Computed values

Within DFT-r2SCAN, a F atom occupying an O lattice site in wurtzite beryllia (charge -1, Cs symmetry) is found to have a shortest F–Be bond length at the defect of 1.491 Å and a total magnetic moment (spin contribution) of 0 Bohr magnetons.